Simulation summary

When a shorted capacitor of polar (Pca21) Hf0.5Zr0.5O2 (111) between Ir(111) electrodes (6 cation planes thick, ordered alloy, fcc Ir strained to fit the film, abrupt single-domain model, polarization counted from cubic fluorite, with 1/2 O removed and 1/2 N added for each outermost cation at its top interface, polarized toward the top interface, at the interface that the polarization points toward) is calculated with r²SCAN+rVV10 (remark: not checked against measurements), the areal density of contacts from the film's N to the electrode's Ir is 13.3 per nm², the shortest length of contacts from the film's N to the electrode's Ir is 2.07 Å, the mean length of contacts from the film's N to the electrode's Ir is 2.10 Å, the areal density of contacts from the film's O to the electrode's Ir is 2.2 per nm², the shortest length of contacts from the film's O to the electrode's Ir is 2.17 Å and the mean length of contacts from the film's O to the electrode's Ir is 2.17 Å.